First-principles data

At the HSE06-D3//r2SCAN+rVV10 level, AlMe2(OiPr) adsorbed on α-cristobalite SiO2(101) with 4.9 Si-CH3 per nm² (molecularly adsorbed at 0.61 per nm²) (remark: not checked against measurements; counts from the monomer, though the vapour can be largely dimers) shows an E_ads (negative for stable adsorption) of -0.58 eV.
At the RPBE-D3//r2SCAN+rVV10 level, CH3F adsorbed on Si(100)-(2×1), with one OH and one H on each dimer, and every OH on the same side of the row (coverage 0.85 per nm², intact) (remark: not checked against measurements) shows an E_ads (negative for stable adsorption) of -0.27 eV.
According to rev-vdW-DF2//r2SCAN+rVV10, MgCp2 adsorbed on amorphous HfO2 with 6.7 OH per nm² (coverage 0.84 per nm², intact) (remark: not checked against measurements; partly dissociated, with a bond stretched by over 18%; one small patch, and a learned potential made the glass) has an E_ads (negative for stable adsorption) of -1.40 eV.
According to vdW-DF2, iPrOH adsorbed on Ru(0001), with a full layer of H in fcc hollows (molecularly adsorbed at 0.99 per nm²) (remark: not checked against measurements) has an E_ads (negative for stable adsorption) of -0.33 eV.
According to ωB97M-V//r2SCAN+rVV10, SiMe3(NHSiMe3) adsorbed on hydroxylated α-Al2O3(0001), with 15.3 bridging OH per nm² (coverage 0.73 per nm², intact) (remark: not checked against measurements) has an E_ads (negative for stable adsorption) of -0.86 eV.
According to rev-vdW-DF2, thiophene adsorbed on Mo(110), with half a layer of O in threefold hollows (2×1) (molecularly adsorbed at 0.89 per nm²) (remark: not checked against measurements) has an E_ads (negative for stable adsorption) of -0.73 eV.
According to optB88-vdW//rev-vdW-DF2, Ir(acac)(CO)2 adsorbed on Ir(111) precovered with 11.2 Al per nm² (1.61 nm² cell, acac: acetylacetonate) (remark: the same calculation in rev-vdW-DF2 missed its lab check on clean surfaces; the surface itself rearranges; a bond is so stretched that an adsorbate may be little more than its pieces; the layer rearranges into a higher form than its reference, and a lower one may exist; it may split as it lands; the search may have missed a lower arrangement of the layer) has an adsorption energy (negative values indicate binding) of -4.11 eV.
At the RPBE//rev-vdW-DF2 level, the NH3 adsorbate on Rh(211) (remark: the same calculation in rev-vdW-DF2 missed its lab check) shows an adsorption energy (negative values indicate binding) of -0.71 eV.
According to optB88-vdW//rev-vdW-DF2, the MoF6 adsorbate on a Mo/Si-terminated (110) slab of tetragonal MoSi2 (remark: the same calculation in rev-vdW-DF2 missed its lab check) has an adsorption energy (negative values indicate binding) of -2.20 eV and an E_f [reference phases: Mo(s), HF(g), H2(g)] of -4.08 eV.
At the HSE06-D3//r2SCAN+rVV10 level, HCl/H/Si0.5Ge0.5(100)-(2×1) with 1 ML H, i.e. one H per surface dimer atom (molecularly adsorbed at 0.82 per nm²) (remark: not checked against measurements; one random arrangement of the alloy) shows an E_ads (negative for stable adsorption) of -0.25 eV.
At the HSE06-D3//r2SCAN+rVV10 level, WOCl4 adsorbed on β-Si3N4(0001) with 6.0 NH2 and 6.0 NH per nm² (coverage 0.67 per nm², intact) (remark: not checked against measurements; the gap nearly closes, so it's sensitive to the cell and method) shows an E_ads (negative for stable adsorption) of -1.47 eV.